Calculated properties

amorphous HfO2 with 6.7 OH per 100 Å² of surface, HfCl4 adsorbed on a full inhibitor layer of 1,2-ethanedithiol (bound by ethanedithiol + OH* → C2H5S2* + H2O; 3.3 per nm²), lateral cell area: 1.19 nm² by ωB97M-V//r²SCAN+rVV10 (remark: not checked against measurements; one patch of a glass that a learned potential made) => adsorption energy of the intact molecule, negative when bound -1.26 eV
TiN(111) with θ(O) = 1 at the next N sites and θ(H) = 1/3 on top of the O, dicarbonyl(cyclopentadienyl)cobalt adsorbed, lateral cell area: 0.93 nm² by optB88-vdW//r²SCAN+rVV10 (remark: not checked against measurements) => adsorption energy of the intact molecule, negative when bound -1.03 eV